Simulation summary

At the DFT-PBEsol level, the band of the O-H stretch of hydrogen-bonded OH bonded to Si (the higher in wavenumber of 2 such; one mode per cell) at the reacting site after the step O-H* + O-Ru(C5H5)* → (O)2Ru* + CpH (earlier: RuCp2 binds at O-H and loses Cp as CpH) on amorphous SiO2 with 4.1 OH/nm² (simulation cell of 1.5 nm²) (remark: one small patch, and a learned potential made the glass; the product may have lower forms) shows a bond length averaged over the stretching bonds of 0.986 Å.